Calculated properties

With HSE06 on r2SCAN geometries, we obtain for a Ga atom (bonded to 5 O; 3.82 Å from the defect) at interstitial H (charge +1; as a hydroxyl; nearest metals Zn at 2.3 Å, In at 2.7 Å, In at 2.7 Å, In at 2.8 Å and Zn at 3.0 Å) in melt-quenched amorphous InGaZnO₄ (quench rate 3 K/ps) (remark: such values missed their lab check; a learned potential made the glass) a quadrupole coupling C_Q of ⁷¹Ga of -16.2 MHz.